Calculated properties

At the HSE06 level, the (100) facet of orthorhombic ScAgSe2 [P212121, #19] (4.0 Å film) shows an IP of 6.33 eV.
According to PBEsol, the (110) facet of orthorhombic BaScAuS3 [Cmcm, #63] (3.8 Å film) has an IP of 4.96 eV.
According to LDA, the (100) facet of monoclinic Ba2PdPH [P21/m, #11] (13.0 Å film) has an IP of 1.98 eV.
According to MVS, a sheet of MgPSe3 [R-3] (1 layer) has an IP of 6.51 eV.
At the r2SCAN level, the (110) surface of Ag5Te2Se [C2/c] (8.7 Å film) shows an IP of 5.38 eV.
At the r2SCAN level, the (100) surface of AgCuS [Pnma] (15.9 Å film) shows an IP of 3.39 eV.
According to HSE06, the (001) facet of wolframite indium niobate (5.1 Å film) has an IP of 8.01 eV.
According to PBEsol, the (100) facet of orthorhombic Cu2SiSSe2 [Cmc21, #36] (11.4 Å film) has an IP of 4.98 eV.